[r2SCAN] YPt5Al in P4/mmm, neutral Pt vacancy, Pt-rich: defect formation energy = 0.91 eV
[r2SCAN+rVV10] LiAgHgGeSe4 in I-4, no. 82, V_Ge⁰ center, Ge-rich chemical potentials: defect formation energy = 3.19 eV
[r2SCAN] LiDyO2 in P21/c, neutral O vacancy, O-rich: defect formation energy = 6.96 eV
[r2SCAN+U] orthorhombic calcium ferrate(IV), V_O⁰ center, O-rich chemical potentials: defect formation energy = 1.02 eV